## Ti3CN2 (I4/mmm)
r²SCAN results
heat of formation: -1.65 eV/atom

## chromium aluminum carbide MAX phase (20-23) surface, without spin polarization
PBEsol results
surface energy: 2.59 J m⁻²

## Ti3CrC4 (Cmmm)
r²SCAN results
calculated Eg: 0.00 eV

## Sn7Te8 (P4/mmm), (001) surface
r2SCAN+rVV10 results
surface energy: 0.34 J m⁻²